## product complex of the gas-phase protolysis Rh(EtCp)(chd) + HBr → Rh(chd)Br + EtCpH, singlet; EtCpH: 1-ethylcyclopentadiene, chd: 1,3-cyclohexadiene
ωB97M-V//ωB97X-D3(BJ) results
remark: not checked against measurements
enthalpy minus the summed enthalpies of the isolated reactants, all at 298 K: -35.4 kJ mol⁻¹